Computed values

According to transition-state theory on r²SCAN+rVV10, tricarbonyl(trimethylenemethane)ruthenium adsorbed on a full inhibitor layer of HCOOH (bound by HCOOH → CHO2* + ½ H2; 6.7 per nm²) on bare Cu(111) slab (1.48 nm² periodic slab model) (remark: not checked against measurements; with estimated vibrations) has a log10(k_des/s⁻¹) for molecular desorption at 150 °C of 12.3.

According to transition-state theory on r²SCAN+rVV10, trichloro(cyclopentadienyl)hafnium adsorbed on a full inhibitor layer of aniline (bound by aniline + OH* → C6H6N* + H2O; 4.2 per nm²) on amorphous HfO2 with 6.7 OH/nm² (1.19 nm² periodic slab model) (remark: not checked against measurements; one patch of a glass that a learned potential made; with estimated vibrations) has a log10(k_des/s⁻¹) for molecular desorption at 150 °C of 12.0.

At the transition-state theory on ωB97M-V//r²SCAN+rVV10 level, HfCl4 adsorbed on a full inhibitor layer of (dimethylamino)trimethylsilane (bound by SiMe3(NMe2) + H* → SiC3H9* + C2H7N; 2.5 per nm²) on α-cristobalite SiO2(101) with 4.9 single silanols per nm² (1.63 nm² cell) (remark: not checked against measurements; with estimated vibrations) shows a log10(k_des/s⁻¹) for molecular desorption at 150 °C of 12.7.